Computed values

Pr5Bi3 (P63/mcm, no. 193)
functional: r²SCAN+rVV10
intraband plasma frequency: 2.69 eV
root-mean-square Fermi velocity: 3.29 ×10⁵ m/s
bulk resistivity × electron mean free path: 24.7 ×10⁻¹⁶ Ω m²
ωp,min: 2.01 eV
maximum plasma energy ħω_p: 3.70 eV
electrical resistivity times electron mean free path (ρ·λ) for transport along the best axis: 13.9 ×10⁻¹⁶ Ω m²

BaCuSi (P213, no. 198)
functional: r2SCAN
intraband plasma frequency: 2.04 eV
root-mean-square Fermi velocity: 2.96 ×10⁵ m/s
bulk resistivity × electron mean free path: 37.6 ×10⁻¹⁶ Ω m²

NiRuGa2 (Fm-3m)
functional: r2SCAN
intraband plasma frequency: 5.15 eV
root-mean-square Fermi velocity: 5.42 ×10⁵ m/s
bulk resistivity × electron mean free path: 12.2 ×10⁻¹⁶ Ω m²

NiV2Se4S2 (C2/m, no. 12)
functional: r²SCAN+rVV10
intraband plasma frequency: 2.10 eV
root-mean-square Fermi velocity: 3.59 ×10⁵ m/s
bulk resistivity × electron mean free path: 43.7 ×10⁻¹⁶ Ω m²
ωp,min: 0.62 eV
maximum plasma energy ħω_p: 3.35 eV
electrical resistivity times electron mean free path (ρ·λ) for transport along the best axis: 19.1 ×10⁻¹⁶ Ω m²

Heusler Cu2HfAl (Fm-3m, no. 225)
functional: r2SCAN
intraband plasma frequency: 5.90 eV
root-mean-square Fermi velocity: 8.33 ×10⁵ m/s
bulk resistivity × electron mean free path: 11.8 ×10⁻¹⁶ Ω m²

LiCdZn2F8 (C2/m)
functional: r2SCAN
intraband plasma frequency: 1.31 eV
root-mean-square Fermi velocity: 1.45 ×10⁵ m/s
bulk resistivity × electron mean free path: 47.2 ×10⁻¹⁶ Ω m²
ωp,min: 0.50 eV
maximum plasma energy ħω_p: 2.00 eV
electrical resistivity times electron mean free path (ρ·λ) for transport along the best axis: 23.2 ×10⁻¹⁶ Ω m²

La3Mg2In (P4/mmm, no. 123)
functional: r2SCAN
intraband plasma frequency: 2.84 eV
root-mean-square Fermi velocity: 2.90 ×10⁵ m/s
bulk resistivity × electron mean free path: 20.4 ×10⁻¹⁶ Ω m²
ωp,min: 2.68 eV
maximum plasma energy ħω_p: 3.15 eV
electrical resistivity times electron mean free path (ρ·λ) for transport along the best axis: 18.4 ×10⁻¹⁶ Ω m²

LiRhGa2 (Fm-3m, no. 225)
functional: r2SCAN
intraband plasma frequency: 7.58 eV
root-mean-square Fermi velocity: 9.31 ×10⁵ m/s
bulk resistivity × electron mean free path: 8.17 ×10⁻¹⁶ Ω m²

La4RuGa3 (Pmm2)
functional: r2SCAN
intraband plasma frequency: 2.45 eV
root-mean-square Fermi velocity: 2.94 ×10⁵ m/s
bulk resistivity × electron mean free path: 26.5 ×10⁻¹⁶ Ω m²
ωp,min: 2.05 eV
maximum plasma energy ħω_p: 2.70 eV
electrical resistivity times electron mean free path (ρ·λ) for transport along the best axis: 22.1 ×10⁻¹⁶ Ω m²

CaSc3Se4 (Cmmm)
functional: r2SCAN
intraband plasma frequency: 4.27 eV
root-mean-square Fermi velocity: 5.18 ×10⁵ m/s
bulk resistivity × electron mean free path: 14.9 ×10⁻¹⁶ Ω m²
ωp,min: 4.13 eV
maximum plasma energy ħω_p: 4.46 eV
electrical resistivity times electron mean free path (ρ·λ) for transport along the best axis: 14.0 ×10⁻¹⁶ Ω m²

Y8Ru (P-62m, no. 189)
functional: r2SCAN
intraband plasma frequency: 1.38 eV
root-mean-square Fermi velocity: 1.62 ×10⁵ m/s
bulk resistivity × electron mean free path: 44.6 ×10⁻¹⁶ Ω m²
ωp,min: 1.00 eV
maximum plasma energy ħω_p: 1.93 eV
electrical resistivity times electron mean free path (ρ·λ) for transport along the best axis: 23.6 ×10⁻¹⁶ Ω m²

TlAmS2 (R-3m, no. 166)
functional: r²SCAN+rVV10
intraband plasma frequency: 1.58 eV
root-mean-square Fermi velocity: 2.40 ×10⁵ m/s
bulk resistivity × electron mean free path: 48.6 ×10⁻¹⁶ Ω m²
ωp,min: 0.08 eV
maximum plasma energy ħω_p: 1.93 eV
electrical resistivity times electron mean free path (ρ·λ) for transport along the best axis: 32.4 ×10⁻¹⁶ Ω m²

Ti2Ni3Rh3 (Pmmm)
functional: r2SCAN
intraband plasma frequency: 3.96 eV
root-mean-square Fermi velocity: 4.11 ×10⁵ m/s
bulk resistivity × electron mean free path: 14.0 ×10⁻¹⁶ Ω m²
ωp,min: 3.25 eV
maximum plasma energy ħω_p: 4.47 eV
electrical resistivity times electron mean free path (ρ·λ) for transport along the best axis: 11.0 ×10⁻¹⁶ Ω m²

Y3Pd7Ge2 (I4/mmm, no. 139)
functional: r2SCAN
intraband plasma frequency: 3.47 eV
root-mean-square Fermi velocity: 4.01 ×10⁵ m/s
bulk resistivity × electron mean free path: 18.4 ×10⁻¹⁶ Ω m²
ωp,min: 2.98 eV
maximum plasma energy ħω_p: 3.69 eV
electrical resistivity times electron mean free path (ρ·λ) for transport along the best axis: 15.4 ×10⁻¹⁶ Ω m²

NiRhPd (I4mm)
functional: r2SCAN
intraband plasma frequency: 6.52 eV
root-mean-square Fermi velocity: 4.85 ×10⁵ m/s
bulk resistivity × electron mean free path: 6.71 ×10⁻¹⁶ Ω m²
ωp,min: 5.60 eV
maximum plasma energy ħω_p: 6.94 eV
electrical resistivity times electron mean free path (ρ·λ) for transport along the best axis: 5.64 ×10⁻¹⁶ Ω m²

BiNiSe (P3m1)
functional: r²SCAN+rVV10
intraband plasma frequency: 5.17 eV
root-mean-square Fermi velocity: 7.09 ×10⁵ m/s
bulk resistivity × electron mean free path: 13.8 ×10⁻¹⁶ Ω m²
ωp,min: 3.90 eV
maximum plasma energy ħω_p: 5.70 eV
electrical resistivity times electron mean free path (ρ·λ) for transport along the best axis: 11.2 ×10⁻¹⁶ Ω m²